{"compound": "C49 titanium disilicide(111) surface", "method": "r2SCAN meta-GGA", "surface formation energy [J m-2]": 1.7}
{"compound": "MgZr₃Pd₁₂", "space_group": "P4/mmm", "method": "r2SCAN meta-GGA", "electrical resistivity of a square nanowire 8 nm wide at room temperature (r2SCAN, with any SOC correction) [micro-ohm cm]": 18.3, "Drude relaxation time at room temperature [fs]": 35.3, "phonon-limited resistivity at 77 K from the Ziman formula (r2SCAN, including any spin-orbit correction) [micro-ohm cm]": 1.71, "ħω_p (r²SCAN) [eV]": 3.50, "phonon-limited TCR at room temperature (r2SCAN, including any SOC correction) [% per K]": 0.362, "resistivity along the most resistive direction divided by that along the least resistive (r²SCAN, any spin-orbit correction included)": 1.92}
{"compound": "Li₂CdSnS₄", "space_group": "Pmn2₁", "method": "strained cells' stresses (r2SCAN)", "longitudinal modulus CL as entered in AMSET [GPa]": 62}
{"compound": "Li₂SnS₃", "space_group": "C2/c", "method": "r2SCAN meta-GGA", "bulk modulus B0 [GPa]": 46}
{"compound": "HgCdTeSe", "space_group": "R3m", "method": "r2SCAN+rVV10", "remark": "without scattering by electrons", "lattice thermal conductivity along the a axis at room temperature from the Boltzmann transport equation with r2SCAN [W m⁻¹ K⁻¹]": 0.94, "lattice thermal conductivity along the b axis at room temperature (BTE, r2SCAN) [W m⁻¹ K⁻¹]": 0.94, "κL along c at room temperature (r2SCAN-BTE) [W m⁻¹ K⁻¹]": 0.73, "lattice contribution to the thermal conductivity at room temperature (directional average, single isotope per element, r2SCAN + BTE) [W m⁻¹ K⁻¹]": 0.87, "lattice contribution to the thermal conductivity at room temperature, maximized over direction (Boltzmann equation, r2SCAN functional) [W m⁻¹ K⁻¹]": 0.94}
{"compound": "Ca₂CuAl₂", "space_group": "Immm", "method": "r2SCAN meta-GGA", "magnetic moment per atom [μB per atom]": 0.0}
{"compound": "Pd₅CdSb", "space_group": "P4/mmm", "method": "r2SCAN meta-GGA", "formation energy per atom [eV atom⁻¹]": -0.4}
{"compound": "LuYO2(O2)", "space_group": "Cm", "system": "(001) surface", "method": "r2SCAN meta-GGA", "surface formation energy [J m-2]": 1.1}
{"compound": "K₂NaAlP₂", "space_group": "Ibam", "method": "r2SCAN meta-GGA", "bulk modulus B0 [GPa]": 28}
{"compound": "CaAu2Zn3", "space_group": "P6/mmm", "method": "r2SCAN meta-GGA", "bulk modulus B0 [GPa]": 91}
{"compound": "V₆PdGa", "space_group": "Pm-3", "system": "no spin", "method": "r2SCAN meta-GGA", "bulk modulus B0 [GPa]": 199}
{"compound": "ScV₃O₉", "space_group": "P2₁/m", "method": "r2SCAN meta-GGA", "lattice contribution to the thermal conductivity at room temperature, maximized over direction (Boltzmann equation, r2SCAN functional) [W m⁻¹ K⁻¹]": 4.43}
{"compound": "silver gallium telluride", "space_group": "I-42d", "method": "r2SCAN+rVV10", "Debye average elastic wave velocity (vm) [km s⁻¹]": 1.90, "fastest elastic wave speed in any crystal direction [km s⁻¹]": 3.70, "minimum acoustic velocity v_min over all propagation directions [km s⁻¹]": 1.32, "acoustic impedance Z (polycrystal) [MRayl]": 20.8, "κ_min (Cahill, 300 K) [W m⁻¹ K⁻¹]": 0.38}
{"compound": "AgCd₂GaS₄(31-3) surface", "space_group": "Cm", "method": "r2SCAN meta-GGA", "surface formation energy [J m-2]": 0.4}
{"compound": "L12 Ni₃Ge", "method": "phonons alone in PBEsol, at 300 K", "electron λ_mfp(300 K) [nm]": 12.5}
{"compound": "CaAg₂SnS₄", "space_group": "P-42m", "method": "r2SCAN meta-GGA", "magnetic moment per atom [μB per atom]": 0.0}